Computed values

Co₃MnScTa (R3m) | DFT (r2SCAN) | ΔE_f: -0.2 eV/atom
(101̄1)-oriented hexagonal OZr surface | DFT (r2SCAN) | surface energy per unit area: 1.7 J/m²
O₆Sn₅ (Cc) | DFT (r2SCAN) | mass density: 5.56 g cm⁻³ | energy relative to competing phases: 33 meV atom⁻¹ | cohesive energy (E_coh): 4.53 eV/atom
Ti6IrSi (Pm-3) | DFT (r2SCAN) | mass density: 6.74 g cm⁻³ | energy relative to competing phases: 46 meV atom⁻¹ | cohesive energy (E_coh): 5.52 eV/atom | total DOS at the Fermi energy: 1.04 per eV per atom